{"formula": "Sn2Pt2SSe7", "sg": "P3m1", "case": "neutral Pt vacancy (next to 3 S and 3 Se), 36-atom cell, from the pure elements", "xc": "PBE+D3(BJ)", "formation energy E_f [eV]": 3.41}
{"formula": "Hg5SSe4", "sg": "R3m", "case": "(11-20) surface, 4.3 Å film", "xc": "r²SCAN", "ionization energy [eV]": 5.54}
{"formula": "monoclinic Hf2Ta2NbC5", "sg": "Cm", "case": "scandium substitutional on tantalum (Sc_Ta) (site 2 of 2), 1 in 6", "xc": "r²SCAN", "mean density of states in a window of roughly ±0.4 eV centred on EF [states/eV per atom]": 0.233}
{"formula": "orthorhombic TiPtSi(001) surface", "sg": "Pnma", "case": "7.3 Å film", "xc": "PET-MAD-S 1.6+D3(BJ) (machine-learned potential)", "E_surf [J/m^2]": 2.84}
{"formula": "tungstenite (WS2)", "sg": "P63/mmc", "case": "neutral oxygen at an interstitial site (O_i), 24-atom cell", "xc": "GGA-PBEsol", "calculated widest band gap in the vicinity of the Fermi level [eV]": 0.724, "calculated highest occupied to lowest unoccupied eigenvalue gap [eV]": 0.724, "experiment": "undoped WS2 (2H, P63/mmc): band gap = 1.3 eV (bulk)"}
{"formula": "orthorhombic Ta2F", "sg": "Fmmm", "case": "neutral missing tantalum atom (v_Ta), 36-atom cell, Ta-rich", "xc": "r²SCAN", "formation energy E_f [eV]": 1.34}
{"formula": "orthorhombic HfZrAl", "sg": "Ima2", "xc": "MACE-MPA-0 (machine-learned potential)", "ΔHf [eV per atom]": -0.30}
{"formula": "anatase-type ZrO2(001) surface", "sg": "I41/amd", "case": "8.1 Å film", "xc": "LDA", "remark": "doubtful: it includes the strain energy of another functional's geometry", "E_surf [J/m^2]": 1.45, "experiment": "ZrO2 (amorphous): mean surface energy = 0.7 J/m² (surface enthalpy, derived from experimental data)"}
{"formula": "orthorhombic PdNiSi2(100) surface", "sg": "Pmn21", "case": "10.2 Å film", "xc": "GGA-PBEsol", "mean density of states in a window of roughly ±0.2 eV centred on EF [states/eV per atom]": 0.381}
{"formula": "trigonal LiFeSTe", "sg": "P3m1", "xc": "GGA-PBE", "V/N [A^3/atom]": 20.3}
{"formula": "AgAl3", "sg": "P4/mmm", "case": "neutral C interstitial, under -1% of biaxial strain in the (001) plane, 32-atom cell, Ag-rich", "xc": "GGA-PBE", "formation energy E_f [eV]": 1.48}
{"formula": "SnSSe", "sg": "P3m1", "case": "sheet, 5 layers", "xc": "r2SCAN+rVV10", "remark": "doubtful", "ionization energy [eV]": 6.53}
{"formula": "monoclinic W3MoS7Te", "sg": "Cm", "case": "2D sheet, 1 layer", "xc": "PBE+D3(BJ)", "remark": "doubtful", "CBM depth below vacuum [eV]": 3.52}
{"formula": "hexagonal NbS2", "sg": "P63/mmc", "case": "tantalum substitutional on niobium (Ta_Nb), 1 in 8", "xc": "PET-OMat-S (machine-learned potential)", "remark": "doubtful: it includes the strain energy of another functional's geometry", "substitution energy E_sub [eV]": -0.10}
{"formula": "ZnHf2N3I", "sg": "P4/mmm", "xc": "r2SCAN+SOC", "remark": "doubtful", "mean density of states in a window of roughly ±0.4 eV centred on EF [states/eV per atom]": 0.185}
{"formula": "trigonal TiWC(11-20) surface", "sg": "P3m1", "case": "7.5 Å film", "xc": "GGA-PBE", "E_surf [J/m^2]": 3.28}
{"formula": "HfWN2O2", "sg": "Pc", "xc": "GGA-PBEsol", "Voigt–Reuss–Hill shear modulus [GPa]": 118.0, "polycrystalline Young's modulus (Hill) [GPa]": 303.9, "polycrystalline Poisson's ratio ν (Hill average)": 0.288, "longitudinal wave velocity of the polycrystalline aggregate [km/s]": 6.025, "transverse elastic wave velocity in the polycrystal [km/s]": 3.289}
{"formula": "trigonal ZrMoTeO8", "sg": "P3m1", "xc": "PBE+D3(BJ)", "remark": "doubtful", "directional harmonic mean hole mass ⟨1/mh*⟩⁻¹ [m0]": 4.647}
{"formula": "hexagonal ZrMoN2(11-20) surface", "sg": "P-6m2", "case": "5.9 Å film", "xc": "GGA-PBEsol", "mean density of states in a window of roughly ±0.2 eV centred on EF [states/eV per atom]": 0.698}
{"formula": "In2Ga2Se3S", "case": "2D sheet", "xc": "PBEsol+D3", "remark": "doubtful: it includes the strain energy of another functional's geometry", "ΔHf [eV per atom]": -0.49}
{"formula": "trigonal YScAlN3", "sg": "P3m1", "case": "neutral antisite aluminum on the yttrium sublattice (Al_Y), 24-atom cell, from the pure elements", "xc": "LDA", "remark": "doubtful: it includes the strain energy of another functional's geometry", "formation energy E_f [eV]": 1.97}
{"formula": "tetragonal NaMnAs", "sg": "P4/nmm", "case": "neutral antisite sodium on the arsenic sublattice (Na_As), 24-atom cell", "xc": "LDA", "calculated highest occupied to lowest unoccupied eigenvalue gap [eV]": 0.024}
{"formula": "monoclinic HfZrTi2O8", "sg": "P2", "xc": "GGA-PBE", "calculated widest band gap in the vicinity of the Fermi level [eV]": 3.068, "calculated highest occupied to lowest unoccupied eigenvalue gap [eV]": 3.068}
{"formula": "triclinic GaAlS3", "sg": "P-1", "xc": "HSE06@PBE", "calculated widest band gap in the vicinity of the Fermi level [eV]": 2.443, "calculated highest occupied to lowest unoccupied eigenvalue gap [eV]": 2.443}
{"formula": "2H-Si0.5Ge0.5(11-20) surface", "case": "3.9 Å film, hydrogen-capped", "xc": "GGA-PBEsol", "ionization energy [eV]": 5.52}
{"formula": "Td-WTe2", "xc": "GGA-PBE", "mean density of states in a window of roughly ±0.4 eV centred on EF [states/eV per atom]": 0.288}
{"formula": "TiSSe", "case": "2D sheet", "xc": "GGA-PBEsol", "unit-cell parameter a [Å]": 3.408, "thickness between the outermost atoms [Å]": 2.967}
{"formula": "rock-salt AgCl", "sg": "Fm-3m", "case": "(001) surface, 16.6 Å film", "xc": "PBE0@PBE", "CBM depth below vacuum [eV]": 3.81, "experiment": "AgCl (Fm-3m): electron affinity = 3 eV"}
{"formula": "trigonal GeSi14C", "sg": "P3m1", "case": "arsenic substitutional on germanium (As_Ge), 1 in 4", "xc": "GGA-PBEsol", "mean density of states in a window of roughly ±0.4 eV centred on EF [states/eV per atom]": 0.101}
{"formula": "Si2GeSn", "sg": "P3m1", "case": "neutral H interstitial, 36-atom cell, from the pure elements", "xc": "GGA-PBE", "formation energy E_f [eV]": 1.05}
{"formula": "rhombohedral LaI3", "sg": "R-3", "xc": "LDA", "V/N [A^3/atom]": 44.7}
{"formula": "cubic CaCd3F8", "sg": "Pm-3m", "xc": "PET-OMat-S (machine-learned potential)", "excess enthalpy over a mechanical mixture of Fm-3m CaF2 and Fm-3m CdF2 [meV/atom]": 0.675}